Simulation summary

With PBE, we obtain for titanium niobium aluminum carbide (TiNb<sub>3</sub>Al<sub>2</sub>C<sub>2</sub>) (P3m1, No. 156) (+2.4% biaxial strain in the (0001) plane) a N(E) within ~0.2 eV of E<sub>F</sub> of 0.440 states/eV per atom.